Calculated properties

Formula, Case, Method, Remark, Quadrupole coupling C_Q of ⁶⁷Zn [MHz]
amorphous InGaZnO4 cooled from the melt at 3 K/ps, "Zn atom (bonded to 4 O at 1.97 to 1.99 Å), defect-free, quenched sample 2", HSE06 on r2SCAN geometries, such values missed their lab check; a learned potential made the glass, -6.5